Computed values

We ran r2SCAN molecular dynamics on the recoil ejection of HfCl from the surface of m-HfO2(-111) surface, modified from bare by replacing O with 2 Cl (0.8 nm⁻²) (19.76 eV outward normal kick, whole HfCl moiety with shared ligands, anchored by 6 Hf-O and 1 Cl-Hf bonds, Hf 2.45 Å below the highest atom, 1.31 nm² cell, 0 K, 1 trajectory) and found that its change in potential energy ΔU at t = 115.48 fs is 11.11 eV, its change in potential energy ΔU at t = 136.21 fs is 12.03 eV, its change in potential energy ΔU at t = 161.86 fs is 11.93 eV, its change in potential energy ΔU at t = 194.52 fs is 13.92 eV, its change in potential energy ΔU at t = 226.91 fs is 14.08 eV and its change in potential energy ΔU at t = 256.91 fs is 13.36 eV.